We ran r²SCAN+rVV10 on Cu2C4N2H4SI2 [#2] and found that its shear modulus μ is 8.4 GPa, its E-modulus is 21.8 GPa, its lateral contraction ratio ν is 0.30, its density ρ is 3.67 g cm⁻³, its inverse volume compressibility is 17.1 GPa and its universal anisotropy index A^U is 1.1.
We ran r2SCAN meta-GGA on CsRbBeF4 [P21/m] and found that its shear modulus μ is 8.9 GPa, its E-modulus is 23.5 GPa, its lateral contraction ratio ν is 0.33, its density ρ is 3.82 g cm⁻³, its inverse volume compressibility is 20.8 GPa and its universal anisotropy index A^U is 1.3.
When Mn3Ti3Sb2O16 [P1] is calculated with r²SCAN+U, the shear modulus μ is 61.5 GPa, the E-modulus is 160 GPa, the lateral contraction ratio ν is 0.30, the density ρ is 4.78 g cm⁻³, the inverse volume compressibility is 129 GPa and the universal anisotropy index A^U is 0.18.
We ran r²SCAN+U on Mn2InO5 [#55] and found that its shear modulus μ is 61.7 GPa, its E-modulus is 164 GPa, its lateral contraction ratio ν is 0.33, its density ρ is 5.89 g cm⁻³, its inverse volume compressibility is 140 GPa and its universal anisotropy index A^U is 1.9.
We ran r2SCAN meta-GGA on Nb6MnRu [#139] and found that its shear modulus μ is 52.9 GPa, its E-modulus is 144 GPa, its lateral contraction ratio ν is 0.36, its density ρ is 8.81 g cm⁻³, its inverse volume compressibility is 175 GPa and its universal anisotropy index A^U is 0.28.
We ran r2SCAN meta-GGA on Sr3Mn2N4 [#52] and found that its shear modulus μ is 44.2 GPa, its E-modulus is 114 GPa, its lateral contraction ratio ν is 0.29, its density ρ is 5.08 g cm⁻³, its inverse volume compressibility is 88.0 GPa and its universal anisotropy index A^U is 0.68.
When La5MgZn4 [#123] is calculated with r2SCAN meta-GGA, the shear modulus μ is 24.3 GPa, the E-modulus is 61.9 GPa, the lateral contraction ratio ν is 0.27, the density ρ is 5.94 g cm⁻³, the inverse volume compressibility is 44.9 GPa and the universal anisotropy index A^U is 1.2.
We ran r2SCAN meta-GGA on Zr2NiPt [#38] and found that its shear modulus μ is 50.0 GPa, its E-modulus is 136 GPa, its lateral contraction ratio ν is 0.36, its density ρ is 10.1 g cm⁻³, its inverse volume compressibility is 163 GPa and its universal anisotropy index A^U is 1.7.
We ran r2SCAN meta-GGA on La2Fe3CoSi4 [#115] and found that its shear modulus μ is 66.9 GPa, its E-modulus is 164 GPa, its lateral contraction ratio ν is 0.23, its density ρ is 6.07 g cm⁻³, its inverse volume compressibility is 98.9 GPa and its universal anisotropy index A^U is 0.28.
We ran r2SCAN meta-GGA on Sr3Ga3N5 [#2] and found that its shear modulus μ is 48.9 GPa, its E-modulus is 127 GPa, its lateral contraction ratio ν is 0.30, its density ρ is 5.34 g cm⁻³, its inverse volume compressibility is 102 GPa and its universal anisotropy index A^U is 0.92. Measurements on it find a density of 5.322 g/cm³ (triclinic, X-ray density).
When HoPd3S4 [Pm-3n] is calculated with r2SCAN meta-GGA, the shear modulus μ is 27.9 GPa, the E-modulus is 77.5 GPa, the lateral contraction ratio ν is 0.39, the density ρ is 6.89 g cm⁻³, the inverse volume compressibility is 118 GPa and the universal anisotropy index A^U is 0.65.
We ran r2SCAN meta-GGA on Hf2PbC MAX phase and found that its shear modulus μ is 83.1 GPa, its E-modulus is 207 GPa, its lateral contraction ratio ν is 0.24, its density ρ is 13.3 g cm⁻³, its inverse volume compressibility is 134 GPa and its universal anisotropy index A^U is 0.03.
When Co6Si2B [P-62m] is calculated with r2SCAN meta-GGA, the shear modulus μ is 100 GPa, the E-modulus is 262 GPa, the lateral contraction ratio ν is 0.31, the density ρ is 7.73 g cm⁻³, the inverse volume compressibility is 228 GPa and the universal anisotropy index A^U is 0.72.
When half-Heusler HfIrSb is calculated with r2SCAN meta-GGA, the shear modulus μ is 78.5 GPa, the E-modulus is 204 GPa, the lateral contraction ratio ν is 0.30, the density ρ is 13.1 g cm⁻³, the inverse volume compressibility is 169 GPa and the universal anisotropy index A^U is 0.03.
We ran r²SCAN+rVV10 on Sr2MgAsP [#36] and found that its shear modulus μ is 30.4 GPa, its E-modulus is 75.0 GPa, its lateral contraction ratio ν is 0.23, its density ρ is 3.68 g cm⁻³, its inverse volume compressibility is 46.4 GPa and its universal anisotropy index A^U is 0.29.
When CrRh6Ir [#123] is calculated with r2SCAN meta-GGA, the shear modulus μ is 163 GPa, the E-modulus is 407 GPa, the lateral contraction ratio ν is 0.25, the density ρ is 13 g cm⁻³, the inverse volume compressibility is 268 GPa and the universal anisotropy index A^U is 0.31.